Crystal	Space group	System	Functional	Result	measured
La2FeS4	P21/c, monoclinic	-	r2SCAN+rVV10	ρ 4.61 g/cc; atomization energy per atom 5.57 eV per atom	La2FeS4 (monoclinic superstructure): density 4.98 g/cm³ (X-ray density, X-ray diffraction)
AuAl5Si4	Cmcm, orthorhombic	-	r2SCAN	ρ 3.95 g/cc; E_hull (compound itself excluded from the hull) 176 meV per atom; atomization energy per atom 3.97 eV per atom; DOS at EF 0.32 per eV per atom	-
LaSc3Si3	Pnma, orthorhombic	-	r2SCAN	ρ 4.02 g/cc; E_hull (compound itself excluded from the hull) 37 meV per atom; atomization energy per atom 5.08 eV per atom; DOS at EF 0.77 per eV per atom	-
RbK2ZrTeBrF4	I4mm, tetragonal	-	r2SCAN	ρ 3.23 g/cc; atomization energy per atom 4.36 eV per atom	-
Sn2VO5	C2/c, monoclinic	-	r2SCAN+U+rVV10	ρ 6.15 g/cc; E_hull (compound itself excluded from the hull) 18 meV per atom	-
NaSrSb	F-43m, cubic	-	r2SCAN	ρ 3.47 g/cc; E_hull (compound itself excluded from the hull) 51 meV per atom; atomization energy per atom 2.79 eV per atom	-
P8O17	P21/m, monoclinic	-	r2SCAN+rVV10	ρ 2.83 g/cc; E_hull (compound itself excluded from the hull) 32 meV per atom; atomization energy per atom 5.10 eV per atom	-
Cu4MgO3	Pm, monoclinic	-	r2SCAN	ρ 6.31 g/cc; E_hull (compound itself excluded from the hull) 95 meV per atom; atomization energy per atom 4.26 eV per atom; DOS at EF 0.17 per eV per atom	-
ZrFe3Si2	P6/mmm, hexagonal	-	r2SCAN	ρ 6.44 g/cc; E_hull (compound itself excluded from the hull) 4 meV per atom; atomization energy per atom 5.32 eV per atom; DOS at EF 0.44 per eV per atom	-
Ca3ZrO5	Cmc21, orthorhombic	-	r2SCAN	ρ 3.98 g/cc; E_hull (compound itself excluded from the hull) 38 meV per atom; atomization energy per atom 6.30 eV per atom	-
Sr3ZrO5	Pnma, orthorhombic	-	r2SCAN	ρ 4.95 g/cc; E_hull (compound itself excluded from the hull) 50 meV per atom; atomization energy per atom 6.08 eV per atom	-
Y2PtO5	Pbam, orthorhombic	-	r2SCAN+rVV10	ρ 8.31 g/cc; E_hull (compound itself excluded from the hull) 44 meV per atom; atomization energy per atom 6.39 eV per atom	-
Cr6Ga3CN2	P6322, hexagonal	-	r2SCAN	ρ 6.66 g/cc; E_hull (compound itself excluded from the hull) 24 meV per atom; atomization energy per atom 4.23 eV per atom; DOS at EF 0.53 per eV per atom	-
Ag3Ge2	C2/m, monoclinic	-	r2SCAN	ρ 7.67 g/cc; E_hull (compound itself excluded from the hull) 142 meV per atom; atomization energy per atom 3.13 eV per atom; DOS at EF 0.23 per eV per atom	-
Fe2O3·5H2O	C2, monoclinic	-	r2SCAN+U+rVV10	ρ 2.35 g/cc; E_hull (compound itself excluded from the hull) 84 meV per atom	-
AlGe3N5	P21, monoclinic	-	r2SCAN	ρ 4.81 g/cc; atomization energy per atom 4.78 eV per atom	-
CuAl2Sn2P5	C2, monoclinic	-	r2SCAN+rVV10	ρ 3.93 g/cc; E_hull (compound itself excluded from the hull) 14 meV per atom; atomization energy per atom 3.98 eV per atom	-
YCo	I41/amd	-	r2SCAN	ρ 5.87 g/cc; E_hull (compound itself excluded from the hull) 36 meV per atom; atomization energy per atom 4.50 eV per atom; DOS at EF 0.55 per eV per atom	-
Sc2Ga3N5	P63mc, hexagonal	-	r2SCAN	ρ 5.27 g/cc; E_hull (compound itself excluded from the hull) 123 meV per atom; atomization energy per atom 5.19 eV per atom	-
Sr2TiSiO6	Fm-3m, cubic	-	r2SCAN+rVV10	ρ 5.39 g/cc; E_hull (compound itself excluded from the hull) 58 meV per atom; atomization energy per atom 6.43 eV per atom	-
K4Ti2ZnAs4	P-42m, tetragonal	-	r2SCAN	ρ 3.44 g/cc; E_hull (compound itself excluded from the hull) 123 meV per atom; atomization energy per atom 2.98 eV per atom	-
CuMoO3	R-3m, rhombohedral	-	r2SCAN+U+rVV10	ρ 4.44 g/cc; E_hull (compound itself excluded from the hull) 187 meV per atom	-
TiMn3RuP4	P21/m, monoclinic	-	r2SCAN+rVV10	ρ 5.56 g/cc; atomization energy per atom 4.72 eV per atom; DOS at EF 0.423 per eV per atom	-
MgNb2O6	Pbcn	no spin	r2SCAN	ρ 4.91 g/cc; atomization energy per atom 6.46 eV per atom	MgNb2O6 (magnocolumbite, Pbcn): density 4.99 g/cm³